RPBE//rev-vdW-DF2 predicts that the elementary step CH$_3$CCHC* + * → CH$_2$CCHC* + H* on Rh(100) has a reaction barrier measured from the adsorbed reactant of 0.76 eV.